- ottemannite Sn2S3 (Pnma): r2SCAN+rVV10 density ρ 4.67 g cm⁻³, decomposition energy (negative if stable) -1 meV per atom, crystal binding energy relative to isolated atoms 3.75 eV/atom [lab value: density 4.806 g/cm³ (ottemannite, calculated from X-ray cell)]
- Sc<sub>5</sub>N<sub>4</sub>F (I4/m): r2SCAN, for the best-conducting or the mean polarisation lowest plasmon energy (best-conducting or mean polarization) 2.17 eV
- Li3UF6 (C2/m, monoclinic): r2SCAN+U formation energy per atom -3.48 eV/atom
- ZnBe<sub>3</sub>Se<sub>4</sub> (P-43m): HSE06 net spin moment 0.00 Bohr magnetons per atom